DFT results

When Sc2Sn (P4/nmm) is calculated with PET-MAD-S 1.6 (machine-learned potential), the B0 is 68 GPa. We ran r2SCAN+D3(BJ) on Pt5SSe8Te (P3m1) (under biaxial strain of +2.25% in the (0001) plane) and found that its DOS near EF (about ±0.4 eV) is 0.262 states/eV per atom, its E_strain is 10.81 meV atom⁻¹ and its mean in-plane normal stress in the tension-positive convention is 3.577 GPa. We ran DFT-PBEsol on MgZn4O5 (Immm) and found that its ΔEf is -1.7 eV atom⁻¹. When Tl3ClBr2 (P-3m1) is calculated with SevenNet-l3i5 (machine-learned potential) (remark: without LO-TO splitting), the highest phonon wavenumber at q = 0 (without LO–TO splitting) is 127 1/cm. When Ti2Co4CuRh (P4/mmm) is calculated with DFT-r2SCAN (remark: doubtful), the DOS near EF (about ±0.4 eV) is 0.494 states/eV per atom, the spin polarization near the Fermi level is -73.71 % and the largest on-site spin moment is 1.787 μB. When Fe6CoPt2Ni (P4mm) is calculated with MGGAC, the net magnetic moment μ is 2.1 μB/atom. When V3Co (Pm-3n) is calculated with DFT-HSE06, the DOS near EF (about ±0.2 eV) is 0.340 states/eV per atom. When Pb3SnHg2Te6 (Cmmm) is calculated with MACE-MPA-0 (machine-learned potential) (remark: without LO-TO splitting), the highest phonon wavenumber at q = 0 (without LO–TO splitting) is 99 1/cm. We ran DFT-r2SCAN on Mn2Pd3Ag4Au2 (C2/m) (spins ferromagnetic) and found that its ΔEf is -0.2 eV atom⁻¹. We ran vdW-DF-cx on L12 PtNi3 (Pm-3m) (no spin) and found that its DOS near EF (about ±0.4 eV) is 2.042 states/eV per atom. When ZnV2O6 (C2) is calculated with DFT-r2SCAN (remark: doubtful: it includes the strain energy of another functional's geometry), the ΔEf is -2.3 eV atom⁻¹. We ran PET-OMat-S (machine-learned potential) on Cd2MnO3 (P-3m1) and found that its elastic tensor component C44 is 43.57 GPa, its Poisson's ratio (Hill) is 0.337, its longitudinal sound velocity vl (polycrystalline) is 5.223 km/s, its aggregate shear-wave velocity VS is 2.589 km/s and its θD from elastic constants is 368.7 K. We ran DFT-PBEsol on Au2Cu (Cmcm) and found that its reflectivity R(λ = 589 nm) is 66.01 %, its RI at 589 nm is 1.407, its optical constant k at λ = 589 nm is 3.281, its RI at 193 nm is 1.564 and its optical constant k at λ = 193 nm is 1.520. When Fe7Al (I4/mmm) (under biaxial strain of +2.4% in the (001) plane) is calculated with DFT-r2SCAN, the DOS near EF (about ±0.2 eV) is 0.591 states/eV per atom, the spin polarization near the Fermi level is -42.16 %, the largest on-site spin moment is 2.731 μB, the mL (most magnetic element) is 0.044 μB, the E_strain is 9.626 meV atom⁻¹ and the mean in-plane normal stress in the tension-positive convention is 5.064 GPa. When Ta5W2 (I4/mmm) is calculated with DFT-PBEsol, the DOS near EF (about ±0.2 eV) is 0.923 states/eV per atom. We ran DFT-r2SCAN on InGaCdO4 (R3m) and found that its calculated band-gap energy is 1.2 eV. We ran DFT (LDA) on MnCdS2 (P-4m2) (remark: not the ground state) and found that its largest on-site spin moment is 4.208 μB. When Fe4CoNi15 (P4/mmm) (-3% [110] uniaxial strain) is calculated with DFT-r2SCAN, the net magnetic moment μ is 1.3 μB/atom. When CaAg6Ge2 (P4/mmm) (under biaxial strain of -2% in the (001) plane) is calculated with DFT-r2SCAN, the mean atomic volume is 19 Å^3/atom. When double perovskite Ba2YSbO6 (Fm-3m) is calculated with DFT-r2SCAN, the effective mass of electrons is 0.43 m_0. We ran evGW0@r2SCAN on SiGe5O12 (Cm) (at 3 GPa) and found that its calculated lowest direct band-gap energy E_dir is 7.169 eV. When UAs (P63/mmc) is calculated with DFT-r2SCAN (remark: doubtful; without LO-TO splitting), the highest phonon wavenumber at q = 0 (without LO–TO splitting) is 182 1/cm. We ran DFT-r2SCAN on NaHf2Cl6 (P-31m) and found that its ΔEf is -1.8 eV atom⁻¹. When Zr2TiWN4 (C2/m) (under biaxial strain of -1% in the (100) plane) is calculated with DFT-r2SCAN, the longest center-to-vertex distance in the Zr coordination polyhedron is 2.270 Å and the out-of-plane strain normal to (100) is 0.919 %. When Nb5Mn4Ni (P4/mmm) is calculated with DFT-r2SCAN, the DOS near EF (about ±0.2 eV) is 0.631 states/eV per atom. We ran MACE-MPA-0 (machine-learned potential) on Y2NiZn (P21/m) and found that its lowest optical phonon frequency at Γ (imaginary shown as negative) is 65.02 1/cm. When CoPtNi2 (I-4m2) is calculated with HSE12 (remark: doubtful: the run may have ended in a false, metastable or unconverged electronic or spin state), the DOS near EF (about ±0.2 eV) is 0.386 states/eV per atom and the spin polarization near the Fermi level is -55.38 %. When CrMnPt6 (P4/mmm) is calculated with DFT-PBEsol, the ΔEf is -0.3 eV atom⁻¹. We ran DFT-r2SCAN on Hg3CdS2Se2 (R-3m) (in the Pb3CdS2Se2 lattice) and found that its calculated band-gap energy is 0.0 eV. We ran WC on TiFePtNi (P4mm) (in the MnFePtNi lattice) and found that its net magnetic moment μ is 0.7 μB/atom. When FrCsAu6Se4 (C2/m) (under biaxial strain of +2.4% in the (010) plane, other dimensions fixed) is calculated with DFT-r2SCAN (remark: doubtful: it relaxed to a cell whose proportions differ from the given one's by over 8%), the harmonic average of the effective mass of holes over crystal directions is 0.672 m_0, the E_strain is 2.504 meV atom⁻¹ and the mean in-plane normal stress in the tension-positive convention is 0.532 GPa. We ran DFT-HSE06 on Na2SiSe3 (Cmc21) (under biaxial strain of -1% in the (001) plane) and found that its longest center-to-vertex distance in the Na coordination polyhedron is 3.229 Å and its out-of-plane strain normal to (001) is 0.887 %.